{"compound": "vacancy-compensated Lu-doped HfO2 (monoclinic, P21/c) with 6.25% Lu on cation sites and 1.56% vacancies on O sites", "system": "fully relaxed, single Hf30Lu2O63 SQS", "method": "DFT (PBEsol)", "mean static permittivity (at fixed strain)": 17.9, "lowest principal static permittivity (at fixed strain)": 14.9, "middle principal static permittivity (at fixed strain)": 18.6, "highest principal static permittivity (at fixed strain)": 20.2}
{"compound": "glassy InGaZnO4", "system": "O atom (bonded to 2 In and 1 Zn; 2.89 Å from the defect) at an O vacancy holding one H (charge -1; as H on metal; the missing O was bonded to 3 In and 1 Ga; nearest metals In at 1.6 Å, In at 1.8 Å, In at 2.2 Å, Zn at 3.5 Å and Ga at 3.6 Å)", "method": "HSE06 on r2SCAN geometries", "remark": "such values missed their lab check; a learned potential made the glass; metals trap two of the electrons, and in HSE06 such forms are almost never as stable as charge +1", "quadrupole coupling C_Q of ¹⁷O [MHz]": 5.32}